Simulation summary

| Compound | Space group | Functional | Remark | E_f [eV/atom] | experiment |
|---|---|---|---|---|---|
| In2S2Se2Zn | C2, no. 5 | HSE06 | - | -0.75 | - |
| BNi3 | R-3c, no. 167 | HSE06 | - | -0.02 | BNi3 (orthorhombic, Pnma): formation enthalpy = -0.23 eV/atom (298 K) |
| Au2Br3ILi6 | C2, no. 5 | r2SCAN+D4 | doubtful: it includes the strain energy of another functional's geometry | -1.21 | - |
| CaCd2Na2Te4 | C2/m, no. 12 | HSE06 | doubtful: it includes the strain energy of another functional's geometry | -0.97 | - |
| K4CaSnSe2Te2 | Pm | r2SCAN | - | -1.19 | - |
| BaSrMg4Ag6 | P6/mmm | mBEEF | - | -0.29 | - |
| AlPt | C2/m, no. 12 | HSE06 | doubtful: it includes the strain energy of another functional's geometry | -1.16 | AlPt (P213): formation enthalpy = -47.95 kcal/mol (298 K) |
| AgPSi | R3m, no. 160 | r2SCAN+D4 | - | -0.06 | - |